a collision-limit estimate on CCSD(T)//PBE0-D3(BJ) gives the gas-phase reaction TiCl3(iPr-amd) → TiCl3 + iPr-amd (iPr-amd: N,N'-diisopropylacetamidinato) (remark: not checked against measurements) a log10 of the upper-bound first-order rate constant (s⁻¹) in the high-pressure limit at 200 °C of -20.1, a log10 of the upper-bound first-order rate constant (s⁻¹) in the high-pressure limit at 300 °C of -13.0 and a log10 of the upper-bound first-order rate constant (s⁻¹) in the high-pressure limit at 400 °C of -8.1.
HSE06 on r²SCAN geometries gives an O atom (bonded to 1 Ga and 2 Zn at 1.87 to 2.07 Å) in amorphous InGaZnO4 (defect-free, quenched sample 5) (remark: such values missed their lab check; a learned potential made the glass) a ¹⁷O NMR quadrupolar coupling parameter C_Q of -4.57 MHz.
r²SCAN+rVV10 gives one Cr atom on a substrate-free 1H-MoS2 single layer with an isolated S vacancy in the upper atomic plane of S (at the highest point of the minimum-energy path through the sheet) a Δz from the sheet mid-plane (positive upward) of -0.22 Å, a net atomic charge of Cr from Bader analysis of 0.85 e, a Cr magnetic moment (Hirshfeld) of 0.56 Bohr magnetons, a N↑ − N↓ of 0 Bohr magnetons, a nearest-neighbor Cr–Mo distance of 2.25 Å and a nearest-neighbor Cr–S distance of 2.28 Å.
DFT-PBEsol gives wurtzite AlN with Ca on 16.7% of the cation sites and Sn on 16.7% of the cation sites (stress-free, one quasi-random Al32Ca8Sn8N48 cell, single domain) (remark: not checked against measurements) a piezoelectric stress constant e33 of 1.43 C/m², a piezoelectric stress constant e31 of -0.66 C/m², a piezoelectric stress constant e15 of -0.40 C/m² and an e31,f of -1.24 C/m².
r²SCAN+rVV10 gives MoOF4 adsorbed on a full inhibitor layer of acetic acid (bound by AcOH → C2H3O2* + ½ H2; 5.6 per nm²) on clean TiN (100) facet (in-plane cell area 1.78 nm²) (remark: its electronic state is in doubt; the adsorbed precursor is ionized, so this holds only at about one per cell) a minimum F(molecule)–H(inhibitor) distance of 2.29 Å, a z(Mo, precursor) − z(top heavy atom, undisturbed layer) of 2.4 Å and a total Bader charge of the adsorbed molecule of -0.72 e.
scalar-relativistic r²SCAN predicts that an isolated pair of neutral Mg and Cs atoms (lowest electronic state found, spin-unrestricted) has a ⟨S^2⟩ at 1.1 Å separation of 1.09, a ⟨S^2⟩ at 1.2 Å separation of 0.93, a ⟨S^2⟩ at 1.3 Å separation of 0.86, a ⟨S^2⟩ at 1.4 Å separation of 0.82, a ⟨S^2⟩ at 1.5 Å separation of 0.81 and a ⟨S^2⟩ at 1.6 Å separation of 0.80.
scalar-relativistic PBE0 predicts that the isolated neutral Sr–Ru diatomic system (collision treated classically, repulsive wall only, lowest state found, as a function of relative translational energy) (remark: not checked against measurements) has a MTCS at 100 eV of 4.53 Å², a MTCS at 300 eV of 3.00 Å², a MTCS at 1000 eV of 1.70 Å² and a MTCS at 3000 eV of 0.887 Å².
HSE06-D3(BJ)//r²SCAN+rVV10 predicts that the reaction Hf(C2H5)* + Cl* + C2H6(g) → Hf(C2H5)2* + HCl(g) at a top Hf atom (originally bonded to 4 O and 3 Cl) on surface-chlorinated monoclinic HfO2(-111) (Cl coverage: 9.2 atoms/nm²) (1.31 nm² slab cell) (remark: not checked against measurements; includes the strain of a crowded layer; may include a rearrangement of the surface) has a reaction energy of the ligand's uptake of 2.09 eV.
r²SCAN on HSE06 geometries predicts that W_i in wurtzite GaN (charge +3, spin 1/2, about Cs symmetry, nucleus: N with 4 Ga at 1.94 to 2.08 Å and 1 W at 2.48 Å, 2.48 Å from the atom with the most spin) (remark: in a test radical the isotropic part was over 25% off the all-electron value) has an isotropic hyperfine parameter A_iso of ¹⁴N of -5.23 MHz and a ¹⁴N anisotropic hyperfine constant b (A∥ = a + 2b) of -1.25 MHz.
DD-PBE0 on HSE06 geometries gives Mg_Si in beta-Si3N4 (charge -1, spin 1/2, about Cs symmetry, nucleus: Si with 4 N at 1.72 to 1.74 Å, 1.74 Å from the atom with the most spin, mean of 2 alike) a net spin within the atom's Voronoi cell of 0.004 electrons.
one-shot HSE06 on r²SCAN+rVV10 orbitals and geometries predicts that an isolated slab with 6 metal-atom layers built from bulk ferroelectric Pca21 ZrO2 in the (100) orientation (26 Å² surface cell with 2 O chemisorbed on each side in a peroxide configuration, polar along [001]) (remark: not checked against measurements; the k-mesh can miss a band edge) has a χ (bulk CBM, two-surface average) of 4.14 eV.
BEEF-vdW on rev-vdW-DF2 geometries gives an ordered monolayer of the thiol C10H5F17S (R-SH → RS* + ½ H2, R = 1H,1H,2H,2H-perfluorodecyl) on clean tungsten (110) surface (Γ = 2.83 molecules nm⁻², 1/cell) (remark: this kind of calculation missed its lab check; such changes were mostly too negative) a work function difference (coated minus uncoated) of -0.02 eV.
PBE0-D3(BJ) gives the gas-phase reaction Mo(N(CH3)2)4 → Mo(N(CH3)2)3 + N(CH3)2 (remark: not checked against measurements) a ΔH_298K of reaction of 272.7 kJ mol⁻¹ and a reaction entropy at 298 K and 1 bar of 219 J/(mol K).
RPBE predicts that SiO2 (space group #152) (low-quartz structure, shear plane (01-11), shear direction [-12-1-3], all other stresses zero) (remark: the indices depend on the axes' setting, which may be turned 180° about c from the usual one) has a Cauchy shear stress at 21% shear strain of 7.51 GPa, a Cauchy shear stress at 24.5% shear strain of 8.89 GPa, a Cauchy shear stress at 28% shear strain of 10.2 GPa, a Cauchy shear stress at 31.5% shear strain of 11.4 GPa and a Cauchy shear stress at 33.2% shear strain of 12.0 GPa.
r²SCAN ΔSCF on HSE06 geometries gives a Hf atom (bonded to 5 O at 1.96 to 2.09 Å; 1.0 Å into the amorphous HfO2 from the interface) in a stack of amorphous Al2O3 with an amorphous HfO2 overlayer (remark: atoms' shifts narrowly missed their lab check; one small model of the interface; the frozen core made Hf's shifts 21% too large in test molecules) a ΔEB(Hf 4f) referenced to the average line position inside the a-HfO2 layer of 0.21 eV.
HSE06 on r²SCAN geometries gives an ordered alloy with B substituting for 1 of 8 Al atoms in AlN (space group #186) (wurtzite phase, neutral Al7BN8 cell with P3m1 symmetry, sheared on the (10-10) plane in the [-12-10] direction, all other stresses relaxed to zero) (remark: not checked against measurements; the functionals may not fail in the same way; earlier instabilities weren't tested) an ideal shear strength τ_max (estimated at the strain where the r2SCAN stress peaks) of 16.9 GPa.